Calculated properties

an orthorhombic (Pca2_1) Hf0.5Zr0.5O2(001) ferroelectric capacitor with Mo(110) electrodes at zero bias (8 cation monolayers, chemically ordered alloy, epitaxially strained bcc Mo, ideal abrupt monodomain, nonpolar reference cubic fluorite, Ru substituted for the electrode metal in the plane next to the film at the top interface) was studied in PBEsol on r2SCAN+rVV10 geometries (remark: not checked against measurements; an electrode reconstructed; such voltages were far off in lab checks, mostly with the wrong sign), where its built-in voltage Vbi (top minus bottom electron barrier, D = 0) equals 0.55 V.
a shorted capacitor of tetragonal (P4mm) PbZr0.5Ti0.5O3 (001) between Rh(001) electrodes (16 cation planes thick, ending in (Zr,Ti)O2 below and PbO above, ordered alloy, fcc Rh strained to fit the film, single domain) was studied in TASK on r2SCAN+rVV10 geometries (remark: not checked against measurements; the electrode is strained by up to 6.0%; an interface reacted; such voltages were far off in lab checks, mostly with the wrong sign), where its built-in voltage Vbi (top minus bottom electron barrier, D = 0) equals 0.05 V.
Within LDA on r2SCAN+rVV10 geometries, an orthorhombic (Pca2_1) HfO2(001) ferroelectric capacitor with Mo(110) electrodes at zero bias (8 cation planes thick, bcc Mo strained to fit the film, abrupt single-domain model, polarization counted from cubic fluorite, with 1/2 O removed for each outermost cation at its top interface) (remark: not checked against measurements; such voltages were far off in lab checks, mostly with the wrong sign) is found to have a built-in voltage Vbi (top minus bottom electron barrier, D = 0) of -0.69 V.
Within PBEsol on r2SCAN+rVV10 geometries, a wurtzite Al0.67Sc0.33N(0001) film sandwiched between two Pt(111) electrodes under short-circuit boundary conditions (8 cation planes thick, ordered alloy with zigzag chains of the rarer cation, fcc Pt strained to fit the film, abrupt single-domain model, with Sc in place of all the outermost cations at its top interface) (remark: not checked against measurements; a band edge may be pinned at the Fermi level; such voltages were far off in lab checks, mostly with the wrong sign) is found to have a built-in voltage Vbi (top minus bottom electron barrier, D = 0) of 0.57 V.
a shorted capacitor of polar (Pca21) Hf0.5Zr0.5O2 (001) between Ti-ended TiN(111) electrodes (8 cation planes thick, ordered alloy, rock-salt TiN strained to fit the film, abrupt single-domain model, polarization counted from cubic fluorite, with W in place of all the outermost cations and 1 O added for each outermost cation at its top interface) was studied in r2SCAN+rVV10 (remark: not checked against measurements; sensitive to spin; such voltages were far off in lab checks, mostly with the wrong sign), where its built-in voltage Vbi (top minus bottom electron barrier, D = 0) equals 1.62 V.